Simulation summary

According to r²SCAN+rVV10//rev-vdW-DF2, CH$_{3}$C(C)(CH$_{3}$)NH$_{2}$ on Ir(111) (remark: the same calculation in rev-vdW-DF2 missed its lab check) has a ΔE$_{form}$ with CH$_{4}$, NH$_{3}$ and H$_{2}$ gases as the energy reference of 2.04 eV. According to RPBE//rev-vdW-DF2, CHCHCHCHCHCH on Co(0001) (remark: the same calculation in rev-vdW-DF2 missed its lab check) has a formation energy w.r.t. CH$_{4}$(g) + H$_{2}$(g) of 7.94 eV. According to HISS, O_i in a-In-Ga-Zn-O (In:Ga:Zn = 3:1:1) (site that forms a peroxide in charge state 0, with one O bonded to Ga at 2.08 Å and In at 2.11 Å and the other to In at 2.18, 2.24 and 2.43 Å, E$_{F}$ at the CBM, relative to ½O$_{2}$) (remark: a learned potential made the glass; not checked against measurements, and a related check on crystals missed; one site in one model) has an E$_{form}$, charge state 0 of 1.12 eV and an E$_{form}$, charge state -2 of -1.79 eV. At the RPBE//rev-vdW-DF2 level, SiH adsorbed on Ru(0001) precovered with 11.8 O per nm² (1.02 nm² cell) (remark: the same calculation in rev-vdW-DF2 missed its lab check on clean surfaces) shows a formation energy w.r.t. SiH$_{4}$(g) + H$_{2}$(g) of -0.12 eV and an E$_{ads}$ − E$_{ads}$(clean surface), positive if weaker of 1.10 eV. According to rev-vdW-DF2, TiHI$_{3}$* on Al-terminated Al$_{3}$Ti(110) (remark: this method missed its lab check) has a formation energy referenced to solid Ti and gas-phase HI and H$_{2}$ of -5.86 eV. According to HSE, fluorine incorporated in place of oxygen in an amorphous oxide of In, Ga and Zn in the atomic ratio 1:4:1 (O site with bonds to Ga (1.82, 1.83 Å) and Zn (2.02 Å) before defect formation, ε$_{F}$ at the CBM, μ = ½E(F$_{2}$) and ½E(O$_{2}$)) (remark: a learned potential made the glass; not checked against measurements; one site in one model) has an E$_{form}$, charge state +1 of 0.20 eV. At the HSE level, interstitial O in amorphous Ga-Zn oxide (Ga:Zn = 5:1) (at a site where it rests at charge 0 as a peroxide ion, with O bonded to Ga at 1.82 Å, and O bonded to Zn at 1.92 Å, Ga at 1.92 Å, Fermi level at the conduction band minimum, against ½O2) (remark: a learned potential made the glass; not checked against measurements, and a related check on crystals missed; one site in one model) shows an E$_{form}$, charge state 0 of 1.40 eV and an E$_{form}$, charge state -2 of -2.07 eV. At the HSE06 (relaxed in HSE06) level, an O vacancy holding one H in amorphous In-Ga-Zn oxide (In:Ga:Zn = 2:1:3) (mean over sites, Fermi level at the conduction band minimum, against ½O2 and ½H2) (remark: a learned potential made the glass; not checked against measurements; some of its traps are shallow in r2SCAN, and may ionise in a larger cell) shows an E$_{form}$, charge state -1 of 4.45 eV. At the DD-PBE0 level, F_i in a-In-Ga-Zn-O (In:Ga:Zn = 1:3:6) (fluoride site at q = -1, F–Zn bond lengths 2.06, 2.09 and 2.23 Å, E$_{F}$ at the CBM, referenced to ½F$_{2}$) (remark: a learned potential made the glass; not checked against measurements; one site in one model) shows an E$_{form}$, charge state -1 of -4.14 eV. At the optB88-vdW//rev-vdW-DF2 level, CCHCH(O)CCC on Mo(110) (remark: the same calculation in rev-vdW-DF2 missed its lab check) shows a ΔE$_{form}$ with CH$_{4}$, H$_{2}$O and H$_{2}$ gases as the energy reference of 5.57 eV. According to rev-vdW-DF2, aluminum adatom on the (111) surface of nickel (remark: this method missed its lab check) has a formation energy relative to the Al bulk phase of -0.64 eV. According to rev-vdW-DF2, SiCl2I adsorbed on Ni-terminated δ-Ni2Si(100) (axes b < a < c) (remark: this method missed its lab check; a bond is so stretched that an adsorbate may be little more than its pieces; some starts fell apart, so it may be short-lived) has a formation energy with HCl(g), SiH$_{4}$(g), HI(g) and H$_{2}$(g) as reference species of -4.53 eV. According to optB88-vdW//rev-vdW-DF2, W(CH3)Cl4 adsorbed on W(110) (remark: the same calculation in rev-vdW-DF2 missed its lab check) has an E$_{f}$ (vs. W(s), CH$_{4}$(g), HCl(g), H$_{2}$(g)) of -5.12 eV. At the rev-vdW-DF2 level, SiCl* on Si-terminated TaSi$_{2}$(10-12) (remark: this method missed its lab check) shows a ΔE$_{form}$ with SiH$_{4}$, HCl and H$_{2}$ gases as the energy reference of -1.59 eV. According to DD-PBE0, substitutional Cl on the O site in amorphous In-Ga-O (In:Ga = 1:5) (O site with O–Ga bonds of 1.84, 1.84 and 1.92 Å before defect formation, ε$_{F}$ at the CBM, μ = ½E(Cl$_{2}$) and ½E(O$_{2}$)) (remark: a learned potential made the glass; not checked against measurements; one site in one model; includes a lasting rearrangement of the glass) has an E$_{form}$, charge state +1 of 3.38 eV and an E$_{form}$, charge state -1 of 2.34 eV. According to HISS, Al-site Ga near the a-Al$_{2}$O$_{3}$/a-InGaZnO$_{4}$ interface (0.3 Å into the amorphous InGaZnO4 from interface 1, at a site bonded to 5 O, Fermi level at the VBM of amorphous InGaZnO4, against α-Ga and fcc Al) (remark: one site in one model; a hybrid's energy for a metal is a doubtful reference; not checked against measurements) has an E$_{form}$(q = 0) of 3.12 eV.